Calculated properties

Crystal  Functional  Remark  log10 k_des(200 °C) in s⁻¹  log10 k_des(300 °C) in s⁻¹  log10 k_des(400 °C) in s⁻¹
CH3OH adsorbed on Mo(321)  detailed balance with unit sticking on optB88-vdW//rev-vdW-DF2  the same calculation in rev-vdW-DF2 missed its lab check on binding energies  5.7  7.5  8.7